Calculated properties

InGaZnO₄ (amorphous, low density, 4.75 g/cm³), Zn atom (neighbours O at 1.85, 1.89 and 1.90 Å; nearest metal Ga at 2.88 Å; 2.46 Å from the defect) at an O vacancy (charge +2; the missing O was bonded to 1 In, 1 Ga and 1 Zn; nearest metals In at 2.4 Å, Zn at 2.5 Å, Ga at 3.0 Å, Ga at 3.4 Å and Zn at 3.8 Å) by r²SCAN (remark: such values missed their lab check; a learned potential made the glass; includes a lasting rearrangement of the glass) → quadrupole coupling C_Q of ⁶⁷Zn 53.5 MHz, field-gradient asymmetry η 0.16